{"compound": "ordered CdS0.4Te0.6", "space_group": "Imm2", "method": "PBEsol+D3(BJ)", "remark": "doubtful: it includes the strain energy of another functional's geometry", "enthalpy of formation [eV/atom]": -0.39}
{"compound": "Rb2HfCl4Br2", "space_group": "I4/m", "method": "r²SCAN+D3(BJ)-ATM", "remark": "without LO-TO splitting", "ω_max(Γ) [cm⁻¹]": 317}